When randomly distributed substitutional Ge on Ru sites in hexagonal Ru (elemental ruthenium) (space group P6_3/mmc, hexagonal) (6.2 per 100 lattice sites) is calculated with DFT-PBEsol, the electronic density of states at the Fermi energy, N(EF) is 0.81 states/(eV atom).